Computed values

Pb4Zr3TiO12 (lead zirconium titanium oxide) (R3m), (10-14)-oriented surface | r2SCAN | surface formation energy 1.1 J/m²